Q: What does r²SCAN with HSE06's shift give for non-crystalline IGTO (In:Ga:Sn = 60:35:5) (remark: a learned potential made the glass)?
A: The refractive index at a wavelength of 633 nm is 2.074.

Task: estimate the r²SCAN result for Si substituting for O in non-crystalline In₂O₃ (mean over sites, Fermi level at the valence band's top, against Si and O2 molecules) (remark: the same calculation in HSE06 failed its lab check; a learned potential made the glass; only 1 of 5 sites gave a value).
Answer: E_form for charge state +2 -1.57 eV, E_form for charge state 0 2.32 eV and E_form for charge state -2 9.79 eV